Within r2SCAN with semicore states, an O atom (bonded to 2 In and 2 Zn at 1.97 to 2.21 Å) in amorphous InGaZnO4 (cooled at 270 K/ps) (defect-free, quenched sample 4) (remark: such values missed their lab check; a learned potential made the glass) is found to have a ¹⁷O NMR quadrupolar coupling parameter C_Q of 2.86 MHz.